Computed values

formula, space group, method, remark, ΔHf [eV/atom]
AlIn2N2Sb, P3m1, PET-MAD-S 1.6 (machine-learned potential), -, -0.42
OsIrLi2O6, R-3, PBE, -, -1.27
VRb2PAs, Immm, PBEsol, -, -0.11
MoW2C2Si, Amm2, vdW-DF-cx, doubtful: it includes the strain energy of another functional's geometry, -0.06
KCs3BrICl2, P4/mmm, PBEsol, -, -1.86
ReNbSTe3, P3m1, r²SCAN+rVV10, -, -0.27
Si2P2O, I4/mmm, PBE, -, -0.67
SnVS3Se, P3m1, MACE-MPA-0 (machine-learned potential), doubtful: it includes the strain energy of another functional's geometry, -0.46